Calculated properties

When orthorhombic TlGeI3 (Cmcm) is calculated with r²SCAN, the hole eff. mass (directional harmonic avg.) is 0.442 m_0.
We ran PET-OMAD-S (machine-learned potential) on InScAl2Sb4 (Pmm2) and found that its bulk modulus is 47 GPa.
When tetragonal strontium copper iron oxide Sr3CuFe2O6 (P4/mmm) (under biaxial strain of +1.6% in the (001) plane) is calculated with PET-OMat-S (machine-learned potential), the energy relative to the unstrained structure is 6.095 meV/atom and the average in-plane normal stress (+ tensile, − compressive) is 4.311 GPa.
We ran LDA+U on Sr3TeO6 (R-3) and found that its conduction-band effective mass is 0.45 m_0.
We ran GGA-PBE on wurtzite SnC (P63mc) and found that its ρ is 6.610 g/cm³, its ⟨dNN⟩ is 2.199 Å, its cell parameter a is 3.591 Å, its unit-cell parameter c is 5.880 Å and its ⟨d⟩ from the Sn site to its 4 NNs is 2.201 Å.
When orthorhombic hafnium zirconium nitride HfZr2N3 (Immm) (under biaxial strain of -1% in the (100) plane) is calculated with GGA-PBEsol, the atomic volume is 12 A^3/atom.
We ran GGA-PBEsol on orthorhombic Li12Mn4SO11 (Amm2) (+3% equibiaxial strain in (010), other strain components zero) (remark: not the ground state) and found that its highest spin moment of any atom is 2.926 μB, its energy relative to the unstrained structure is 9.517 meV/atom and its average in-plane normal stress (+ tensile, − compressive) is 4.573 GPa.
We ran GGA-PBE on an atomically thin sheet of tungsten rhenium oxide WReO6 (remark: doubtful) and found that its workfunction is 6.9 eV.